Mg4HfTi3N8 in C2/m by r²SCAN+rVV10 → K_0 214 GPa
Ba1 La2 Sb1 Te2 in P3̄m1 by r²SCAN+rVV10 → K_0 49 GPa
Au8 In3 Mn1 Pd12 in P3m1 by r2SCAN meta-GGA (remark: the magnetic order is undecided) → largest atomic magnetic moment 4.27 Bohr magnetons, μ_0M_s 0.14 T, modulus of the electron spin polarization P(E_F) 5 %, ferromagnetic stabilization energy relative to the lowest competing magnetic order 3 meV per magnetic atom
Bi1 O4 Y1 in P2/c by HSE06 hybrid DFT → calculated minimum direct band gap 2.26 eV, calculated E_g (with SOC) 2.24 eV
Be1 Tc1 Ti2 in P4/mmm, (001)-oriented surface by r2SCAN meta-GGA → γ_surf 2.2 J m⁻²
Al3 P4 S16 Tl1 in P4̄ by HSE06+D3 → calculated E_g (with SOC) 2.69 eV, density 2.93 g/cc, decomposition energy ΔE_d (compound minus competing phases) 41 meV per atom
Ba2 Hf1 O12 Sr2 Zr3 in P2₁, point defect V_O by r²SCAN, against HSE06's band edges → oxygen-vacancy donor ionization energy (E_C − E_D) 0.65 eV
Be3 Te4 Zn1 in Pmn2₁ by DD-r²SCANH with spin-orbit coupling → bandgap difference (lowest direct − fundamental, DD-r2SCANH) 0.21 eV
Ge2 Sb2 Te3 in R3̄m by r²SCAN+rVV10 → density 6.49 g/cc, decomposition energy ΔE_d (compound minus competing phases) 89 meV per atom, E_coh 3.03 eV atom⁻¹, D(E_F) 0.62 per eV per atom
Bi1 Na1 S2 in Fd3̄m by a fit to the RPA's screening (on r²SCAN's bands) → inverse screening length 1.19 Å⁻¹
Li2GeSe3 in Cmc21 by the study of doping limits (r²SCAN, against HSE06's band edges) → p-type doping limit above the VBM 0.39 eV, n-type dopability limit below the conduction-band minimum (CBM) 0.49 eV, min(n-type doping limit below CBM, p-type doping limit above VBM) 0.39 eV
Cu11 Hg4 Si5 Te20 in I4̄2m, (001)-oriented surface by RPBE → CO adsorption energy (RPBE) -0.47 eV
La2FeIr3 in R-3m by r2SCAN meta-GGA → calculated E_gap 0.0 eV
C6 Nb7 in R3̄, (022̄1)-oriented surface by DFT (PBEsol) → γ_surf 2.7 J m⁻²
As1 Be1 K1 in P6₃/mmc, (112̄4)-oriented surface by r²SCAN+rVV10 → E_vac − E_VBM 3.7 eV
CoCu2GaSb2 in I212121 by r²SCAN+rVV10 → net spin moment 0.0 μ_B/atom